When Ni diffusion along the (11-24)[1-100] symmetric tilt grain boundary in hcp Ru is calculated with r2SCAN (remark: this method missed its lab check), the segregation energy from its most stable site in bulk Ru (negative if bound) is -0.36 eV.